r2SCAN+rVV10 predicts that isolated CO2 molecule on an unsupported h-BN monolayer containing a 13-atom pore (three rings around one B) with one H on each of the 9 rim atoms (physically adsorbed) has a calculated gap between the filled and empty levels at Γ (in a periodic sheet of 92 atoms) of 4.91 eV.